a Si vacancy with added 4 H near the interface of amorphous SiO2 on amorphous InGaZnO4, 1.8 Å into the amorphous SiO2 from interface 1
functional: HSE06
remark: one site in one model; shallow levels aren't counted; includes a wider rearrangement of the stack
stable charge state at the a-InGaZnO$_{4}$ VBM: 2 e
stable defect charge for the Fermi level at the bottom of the conduction band of amorphous InGaZnO$_{4}$: 0.00 e